DFT results

Q: What does r2SCAN give for Co₃Ta₂Si (P6₃/mmc, #194)?
A: The density is 12.55 g/cm³, the energy above competing phases is 14 meV/atom, the cohesive energy is 6.19 eV/atom and the states at Fermi level is 0.91 per eV per atom.

Task: estimate the r2SCAN result for Re₄Al₅Zn₃O₁₁N₅ (R3m, #160).
Answer: electronic permittivity by r2SCAN 5.12

Q: What does the study of a defect in DD-RSH-CAM (with r2SCAN+rVV10's lattice and size correction) give for a Hᵢ center in B3 beryllium telluride?
A: The defect's donor level by DD-RSH-CAM, below the conduction-band bottom is 1.88 eV, the defect's acceptor level by DD-RSH-CAM, above the valence-band top is 1.04 eV, the defect's deepest level by DD-RSH-CAM, from the nearer band edge is 1.04 eV and the formation energy of interstitial H⁺ at the valence-band top, from H2 gas, by DD-RSH-CAM is 1.43 eV.

Q: What does r2SCAN give for Hf4Au3AlN2 (P-3m1)?
A: The bulk modulus is 162 GPa.

Q: What does r2SCAN give for MgCa₂Si₂ (P4/mbm, #127)?
A: The net magnetic moment is 0.10 μB/atom.

Task: estimate the r2SCAN result for TaMgLaSrO₆ (Pc, #7).
Answer: shear modulus 83 GPa and Young's modulus 210 GPa

Task: estimate the HSE06 result for Sn₂Cu₅V (Pm, #6).
Answer: calculated band gap 0.00 eV

Q: What does r2SCAN give for TaVAuC (P-3m1)?
A: The formation energy is -0.45 eV/atom.

Q: What does r2SCAN give for the (150) face of WNbB (Cmcm, #63)?
A: The surface energy is 3.43 J/m2.

Q: What does r2SCAN give for La₂Si₂O₇ (lanthanum pyrosilicate) (C2/m, #12)?
A: The net magnetic moment is 0.00 μB/atom.

Task: estimate the the study of adsorption in HSE06 (starting from r2SCAN+rVV10's structures) result for the (-113) surface of AgBiS2 (C2/c).
Answer: adsorption energy of O by HSE06 1.99 eV, adsorption energy of S by HSE06 0.87 eV and adsorption energy of O less that of S by HSE06 1.12 eV

Q: What does r2SCAN give for the (110) surface of cubic spinel Zn2GeO4 (Fd-3m)?
A: The surface energy is 1.21 J/m2.